Calculated properties

HSE06 predicts that CdPbSiS4 in P2_12_12_1 has a theoretical energy gap of 3.07 eV.